Calculated properties

- Nb2CoRh in C2/m, No. 12: r²SCAN+rVV10 (remark: doubtful: the cell and its end members may not have kept one structure) mixing energy relative to NbRh and NbCo in the Pmma structure 34.50 meV/atom